Simulation summary

When a neutral W vacancy defect in hexagonal WNbS4 (P-6m2) (24-atom supercell, referenced to the pure elements) is calculated with rev-vdW-DF2, the energy of formation is 6.08 eV.

When a neutral La-on-Rh antisite in hexagonal La2RhSi3 (P6/mmm) (24-atom supercell, referenced to the pure elements) is calculated with DFT-PBEsol, the energy of formation is 3.19 eV.

When a neutral Pt vacancy defect in tetragonal HfRhPtZn (I-4m2) (32-atom supercell, referenced to the pure elements) is calculated with PET-MAD-S 1.6 (machine-learned potential), the energy of formation is 3.13 eV.

We ran DFT (LDA) on neutral interstitial Cu in paraelectric SbSI (24-atom supercell, referenced to the pure elements) (remark: doubtful: it includes the strain energy of another functional's geometry) and found that its energy of formation is 0.86 eV.

We ran DFT-HSE06 on a neutral Ti vacancy defect in tetragonal TiNb2Ga4 (I4/mmm) (28-atom supercell, referenced to the pure elements) (remark: doubtful: it includes the strain energy of another functional's geometry) and found that its energy of formation is 2.25 eV.

When a neutral Sr-on-Pb antisite in tetragonal Sr3PbTe4 (P4/mmm) (32-atom supercell, referenced to the pure elements) is calculated with r2SCAN-L (remark: doubtful: it includes the strain energy of another functional's geometry), the energy of formation is -2.87 eV.

When a neutral Se vacancy defect in orthorhombic YSeF (Pnma) (24-atom supercell, referenced to the pure elements) is calculated with DFT-PBEsol, the energy of formation is 4.40 eV.

We ran DFT-r2SCAN on a neutral Pb-on-Cd antisite (next to 2 Se and 2 Te) in PbCd3Se3Te (Pmm2) (32-atom cell, from the pure elements) and found that its energy of formation is 0.93 eV.